Simulation summary

Compound & System & Theory & Remark & Result \\
\hline
H-passivated GaN(0001), except at the reaction site & reaction NH3(g) + CH3* → NH2* + CH4(g) (exchange with a surface group; the molecule's H atom bonds to the surface group's C atom, and the rest of the molecule stays on the surface) at a surface Sc atom next to Ga, H on three top atoms in four, a neighbouring Ga bears H, 1.05 nm² cell & ωB97M-V//r2SCAN+rVV10 & not checked against measurements & activation barrier (from the adsorbed state) 0.62 eV; transition-state energy (relative to the separated reactants) -1.43 eV; reverse barrier (from the adsorbed products) 1.14 eV \\
short-circuited Mo(110)/ZrO2(001)/Mo(110) capacitor with a polar Pca2_1 film & 6 cation planes thick, bcc Mo strained to fit the film, abrupt single-domain model, polarization counted from cubic fluorite, planes counted from the interface that the polarization points away from & r2SCAN+rVV10 & not checked against measurements & mean cation Bader charge in cation plane 1 2.45 e; mean cation Bader charge in cation plane 2 2.68 e; mean cation Bader charge in cation plane 3 2.68 e; mean cation Bader charge in cation plane 4 2.68 e; mean cation Bader charge in cation plane 5 2.67 e; mean cation Bader charge in cation plane 6 2.27 e \\
reaction Mo(cyclo[C(CH2)CHCHCHCHCH])(PhMe)* → Mo(PhMe)* + cyclo[C(CH2)CHCHCHCHCH]* on Mo(110) & - & optB88-vdW//rev-vdW-DF2 & this method puts whole depositions too far uphill & reaction energy (each species adsorbed separately) -0.63 eV \\
Si-I & vacancy–H defect pair (Vac_Si–H_i), net spin 1 μB at charge 0 and 2 μB at charge -1 & HSE06 hybrid DFT & the spin is unsure; the carrier changes its orbital on the way; such barriers missed their lab check, and real ones can be far lower & Marcus capture barrier (electron capture at charge 0) 0.01 eV; Marcus capture barrier (hole capture at charge -1) 0.32 eV \\
beta-N4Si3 & C–Ti defect pair (C_Si–Ti_Si), charge 0, Cs symmetry & HSE06 at r2SCAN's lattice & - & mean distance from C to 2 N neighbours (for the defect's C) 1.493 Å \\
fluorite NiSi2(110) with a flat, clean surface & primitive surface cell & LAK + Boltzmann transport & the same calculation in r2SCAN missed its lab check on pure metals & diffuseness 1 - p of electron scattering (share of drift momentum lost, 0 if specular) 0.251; added resistivity times thickness per surface of a thick film (averaged over current directions) 6.75 μΩ cm nm; added resistivity times thickness per surface of a thick film (current along [1-10]) 10.84 μΩ cm nm; added resistivity times thickness per surface of a thick film (current along [001]) 2.64 μΩ cm nm; diffuseness 1 - p of electron scattering (share of drift momentum lost, 0 if specular) (before relaxation) 0.198; added resistivity times thickness per surface of a thick film (if it were fully diffuse) 26.92 μΩ cm nm \\
gas-phase reaction SiH3(NiPr2) → SiH3 + NiPr2 & - & ωB97M(2)//PBE0-D3(BJ) & not checked against measurements & bond dissociation enthalpy at 298 K 371.8 kJ/mol \\
(112) boundary between rutile TiO2 grains tilted symmetrically about [1-10] & - & HSE06 hybrid DFT & from thin grains and few k-points, so it can be tenths of an eV off; may depend on the cell's size & theoretical band gap 3.63 eV; highest occupied level relative to the bulk valence band maximum -0.12 eV; lowest empty level relative to the bulk conduction band minimum 0.12 eV \\
post-reactive complex for WF6 + AlH(CH3)2 → WHF5 + Al(CH3)2F (ligand exchange, gas phase) & singlet & PW6B95-D3(BJ)//ωB97X-D3(BJ) & not checked against measurements & enthalpy at 298 K relative to the separated reactants -152.9 kJ/mol \\
elementary step CH3NCH2* + * → CH3N* + CH2* on Si-terminated CoSi2(111) & - & rev-vdW-DF2 & not checked against measurements & reaction energy (each species adsorbed separately) 0.27 eV \\
gas-phase reaction SiI3OCH3 → SiIOCH3 + I2 & - & transition-state theory on PBE0-D3(BJ) with Lindemann falloff & the same calculation in ωB97M-V missed its lab check on main-group rates; the saddle lies below the separated products & log10 of the rate constant in s⁻¹ (300 °C, in 100 Pa of N2) -12.2 \\
m-HfO2 & Hf-site As (As_Hf), net spin 1 μB at charge -4 and 0 μB at charge -5 & HSE06 hybrid DFT & it has rearranged away from the named sites; one charge is never the lowest (negative U); the host also self-traps holes; such energies were too low in their lab check & vertical emission energy if radiative (hole capture at charge -5) 3.73 eV; vertical photoionization energy (hole release from charge -4) 5.46 eV \\
P42/nmc tetragonal Hf0.5Zr0.5O2, Sr on 3.12% of cation sites, compensating O vacancies on 1.56% of O sites & stress-free, one quasi-random Zr16Hf15SrO63 cell & r2SCAN+rVV10 & not checked against measurements; the tetragonal cell is distorted, and is tetragonal only on average; the atoms moved further after the cell was relaxed, which leaves some stress & Hill bulk modulus 181 GPa; Hill shear modulus 50 GPa \\
CH3CH2CH* → CH3CH2C* + H* on the Si/Ti-terminated C54-TiSi2(131) surface (lattice parameters a < b < c) & - & harmonic transition-state theory on RPBE//rev-vdW-DF2 & - & log10 of the forward rate constant in s⁻¹ (200 °C) 4.9; log10 of the forward rate constant in s⁻¹ (300 °C) 6.4; log10 of the forward rate constant in s⁻¹ (400 °C) 7.4; log10 of the backward rate constant in s⁻¹ (300 °C, per site at unit coverages) 9.5 \\
hydrogenated amorphous silicon nitride (SiN:H) with 20% H (modelled as Si44N62H26) & one CH4 molecule, at one cell's lowest site, centred 2.09 Å from the nearest atom of the undisturbed glass, closest contact H to H 1.94 Å & r2SCAN on r2SCAN+rVV10 geometries & not checked against measurements; the glass is a bond-switching model & solution energy (from the free gas, negative if bound) 0.72 eV \\
zinc blende GaN with Mg on 8.33% of the cation sites and Si on 8.33% of the cation sites & stress-free, one quasi-random Ga40Mg4Si4N48 cell & HSE06 on r2SCAN+rVV10 geometries & this method missed its lab check & theoretical band gap (counting any defect levels) 3.0 eV \\